Simulation summary

Q: What does r²SCAN+rVV10 give for the (100) surface plane of SnHg2SiAs4 (#82)?
A: The surface energy is 0.72 J/m2.

Q: What does r²SCAN give for the (111) surface of NbW (Cmmm)?
A: The surface energy is 2.85 J/m2.

Q: What does PBEsol give for Y8As4S3 (#12)?
A: The formation energy is -1.72 eV/atom.

Q: What does r²SCAN+rVV10 give for the (100) surface of Zr8ON2 (C2/m)?
A: The surface energy is 2.10 J/m2.